First-principles data

[SCAN] Y2CdAg (Fm-3m, #225): electronic density of states near the Fermi level (within about 0.4 eV) = 0.701 states/eV per atom
[GGA-PBEsol] AgAuCu2Co2Sn2 (Pmmm, #47), 1/1 SL: electronic density of states near the Fermi level (within about 0.4 eV) = 0.661 states/eV per atom, Voigt–Reuss–Hill shear modulus = 50.57 GPa, Hill-averaged Young's modulus = 136.8 GPa, Poisson's ratio (Hill) = 0.353, longitudinal sound velocity vl (polycrystalline) = 4.446 km s⁻¹, speed of sound (shear waves, polycrystal) = 2.120 km s⁻¹